crystal & space group & case & theory & remark & result & experiment \\
\hline
tetragonal PdNi$_{2}$Cd$_{3}$ & #123 & - & PBEsol+DMFT & - & largest lasting moment of a d shell in the paramagnet 0.070 μB; largest instantaneous moment of a d shell 0.894 μB; mass enhancement of the quasiparticles 1.312 & - \\
tetragonal CdCu & #123 & - & r2SCAN meta-GGA & - & volume 15.7 Å³/atom & - \\
Ga2AlBP4 & I-42m & - & DFT (PBEsol) & - & calculated smallest direct gap 1.032 eV & - \\
tetragonal ScAgS$_{2}$ & #113 & - & DFT (PBEsol) & - & elastic Debye temperature 348.6 K & - \\
tetragonal ordered Ba$_{0.5}$Sr$_{0.5}$La$_{2}$ZnO$_{5}$ & #97 & - & r2SCAN meta-GGA & - & density 6.552 g/cm³; mean distance to the nearest neighbour 2.201 Å; lattice constant a 6.871 Å; lattice constant c 11.50 Å; mean distance from Ba to its 10 nearest neighbours 2.952 Å; mean distance from Sr to its 10 nearest neighbours 2.901 Å & - \\
tetragonal ordered WGe$_{0.5}$Si$_{1.5}$ & #99 & - & HSE06 hybrid DFT & - & lowest optical phonon at the zone centre (negative if imaginary) 136.8 cm⁻¹ & - \\
Rb2TiCl2I4 & C2/m & - & DFT (PBEsol) & - & formation energy -1.47 eV/atom & - \\
trigonal CaCd$_{5}$As$_{4}$ & #164 & on the lattice of CaMg5As4 & HSE06 hybrid DFT & doubtful & calculated smallest direct gap 0.621 eV & - \\
HfZrCu & I4mm & - & PET-MAD-S 1.6 (machine-learned potential) & - & volume 18.9 Å³/atom & - \\
MnCuAl & P4/nmm & - & r2SCAN meta-GGA & - & lowest optical phonon at the zone centre (negative if imaginary) 145.0 cm⁻¹ & - \\
PbBi2HfO6 & R3 & - & HSE06 hybrid DFT & - & lowest optical phonon at the zone centre (negative if imaginary) 65.75 cm⁻¹ & - \\
tetragonal Zn$_{6}$S$_{3}$Se$_{2}$Te & #115 & - & r2SCAN meta-GGA & - & calculated smallest direct gap 1.607 eV & - \\
rhombohedral Ag$_{3}$NbSeTe$_{3}$ & #160 & - & r2SCAN meta-GGA & - & volume 32.2 Å³/atom & - \\
rhombohedral KN$_{3}$ & #166 & - & r²SCAN+D3(BJ)-ATM & - & static dielectric constant 4.1 & KN3 (I4/mcm): static permittivity = 6.9 \\
tetragonal Ag$_{2}$Al & #139 & - & DFT (PBEsol) & - & volume 16.0 Å³/atom & - \\
KZn2InSe4 & I222, #23 & - & DFT (PBEsol) & - & electron effective mass 0.22 m_e & - \\
Li3InAl2S6 & I-4 & on the lattice of Li3InAl2Se6 & DD-r²SCANH & - & calculated band gap 4.75 eV & - \\
monoclinic SiN$_{3}$Cl & #11 & - & DFT (PBEsol) & - & transverse speed of sound in a polycrystal 1.376 km/s; elastic Debye temperature 170.7 K & - \\
tetragonal Co$_{3}$AsTe$_{4}$ & #121 & - & PET-OMat-S (machine-learned potential) & - & volume 24.9 Å³/atom & - \\
AuAlSSe & Pm & - & HSE06+D3(BJ) & - & formation energy -0.40 eV/atom & - \\
tetragonal VZrTa$_{2}$Ge$_{2}$ & #107 & - & r2SCAN meta-GGA & - & lowest optical phonon at the zone centre (negative if imaginary) 99.16 cm⁻¹ & - \\
orthorhombic YPt$_{2}$Au$_{3}$ & #44 & - & DFT (PBEsol) & - & volume 18.1 Å³/atom & - \\
rhombohedral ordered In$_{0.5}$GaAl$_{0.5}$O$_{3}$ & #148 & - & PBEsol+D3(BJ) & doubtful: it includes the strain energy of another functional's geometry & formation energy -2.10 eV/atom & - \\
SrCaMgAsSb & Cmc21 & - & PET-OMAD-S (machine-learned potential) & without LO-TO splitting & highest zone-center phonon 269 cm-1 & - \\
L12 TaRh3 & Pm-3m & -3.6% uniaxial strain along [110], other dimensions held & DFT (PBEsol) & without LO-TO splitting & highest zone-center phonon 275 cm-1 & - \\
ZrHfNiSi3 & Amm2, #38 & - & DFT (PBEsol) & - & density of states within about 0.2 eV of the Fermi level 0.576 states/eV per atom & - \\
orthorhombic Mg$_{2}$PN$_{3}$ & #36 & - & r2SCAN meta-GGA & without LO-TO splitting & highest zone-center phonon 1003 cm-1 & - \\
cubic Zr$_{3}$MnO & #221 & - & MACE-MPA-0 (machine-learned potential) & - & lowest optical phonon at the zone centre (negative if imaginary) 121.8 cm⁻¹ & - \\
NaIn3P2Te2 & P-4m2 & -1% biaxial strain in the (001) plane & DFT (PBEsol) & - & volume 30.6 Å³/atom & - \\
rhombohedral ordered Sn$_{0.5}$Ge$_{0.5}$ & #166 & at 0.5 GPa & r2SCAN meta-GGA & - & volume 28.9 Å³/atom & - \\
WAlS4 & Cmmm & - & r2SCAN meta-GGA & - & volume 19.0 Å³/atom & - \\
monoclinic Ba$_{3}$Mg$_{2}$As$_{4}$ & #12 & - & r2SCAN meta-GGA & - & lowest optical phonon at the zone centre (negative if imaginary) 54.36 cm⁻¹ & - \\